Calculated properties

- amorphous InGaZnO4 of low density (5.53 g/cm³), In atom (neighbours O at 2.10, 2.12, 2.16, 2.20 and 2.25 Å; nearest metal Ga at 2.95 Å; 2.52 Å from the defect) at an O vacancy (charge +1; the missing O was bonded to 2 In and 1 Ga; nearest metals Ga at 1.9 Å, In at 1.9 Å, In at 2.5 Å, Zn at 3.2 Å and In at 3.5 Å): r2SCAN (remark: not checked against measurements; a learned potential made the glass; this method's Ga and In couplings were 30 to 70% too small in two measured radicals; the isotropic part lacks core polarization; this form is never the stable one in HSE06) ¹¹⁵In hyperfine tensor average (Axx + Ayy + Azz)/3 43.9 MHz, A_min(¹¹⁵In) (hyperfine principal value of smallest magnitude) 41.9 MHz, middle eigenvalue of the In-115 hyperfine matrix (ordered by magnitude) 42.4 MHz, largest-magnitude principal value of the ¹¹⁵In hyperfine tensor 47.3 MHz